First-principles data

## CrSn2TaO8 (Immm)
MACE-MPA-0 (machine-learned potential) results
remark: without LO-TO splitting
highest optical phonon frequency at Γ: 782 cm⁻¹

## InAu₂Ag₆ (Immm)
DFT-PBEsol results
remark: without LO-TO splitting
highest optical phonon frequency at Γ: 152 cm⁻¹

## Al₂CuAu₆ (C2/m)
MACE-MPA-0 (machine-learned potential) results
remark: without LO-TO splitting
highest optical phonon frequency at Γ: 268 cm⁻¹

## Pd₃CuSr₂P₄ (P-4m2)
PET-OMat-S (machine-learned potential) results
remark: without LO-TO splitting
highest optical phonon frequency at Γ: 285 cm⁻¹

## InTe (indium monotelluride), free-standing 2D crystal
DFT-r2SCAN results
remark: without LO-TO splitting
highest optical phonon frequency at Γ: 204 cm⁻¹

## CuIrTi₂Hf₂ (P4/mmm)
PET-MAD-S 1.6 (machine-learned potential) results
remark: without LO-TO splitting
highest optical phonon frequency at Γ: 278 cm⁻¹

## AlB2-type HfB2 (P6/mmm), +3% uniaxial strain along [0001]
DFT-r2SCAN results
remark: without LO-TO splitting
highest optical phonon frequency at Γ: 833 cm⁻¹

## PtPd3Ge2 (P-6m2)
PET-OMat-S (machine-learned potential) results
remark: without LO-TO splitting
highest optical phonon frequency at Γ: 226 cm⁻¹